| Crystal | Symmetry | System | Functional | Ionization potential [eV] |
|---|---|---|---|---|
| CaCdZnSb2 | P3m1, trigonal | (11-20)-oriented surface, film 9.1 angstroms in thickness | DFT-PBEsol | 4.08 |